Formula; Case; Method; Remark; Forward-switching intrinsic Ec, from the steepest gradient of the energy–polarization path [MV/cm]; Ideal coercive field from the steepest point of the switching energy profile, backward [MV/cm]
wurtzite GaN with In on 33.3% of the cation sites; (0001) film at +3% biaxial strain, one quasi-random Ga32In16N48 cell, uniform polarization reversal through the layered hexagonal structure; r2SCAN meta-GGA; "the same calculation in r2SCAN+rVV10 missed its lab check; real films switch at far lower fields"; 30.5; 30.8
polar orthorhombic (Pca21) ZrO2 with Sc on 6.25% of the cation sites and compensating vacancies on 1.56% of the O sites; stress-free, one quasi-random Zr30Sc2O63 cell, uniform polarization reversal with oxygen crossing the cation planes, through Pbcm; DFT-LDA; "the same calculation in r2SCAN+rVV10 missed its lab check; real films switch at far lower fields"; 15.4; 15.0